RPBE on r2SCAN geometries gives substitutional tin on an zirconium site in a-ZrB<sub>2</sub> (site average) (remark: not checked against measurements; a learned potential made the glass; some hops end in hardly any well; sites were chosen for an easy hop of the host's atom) an energy barrier for hopping into an adjacent Zr vacancy of 0.71 eV.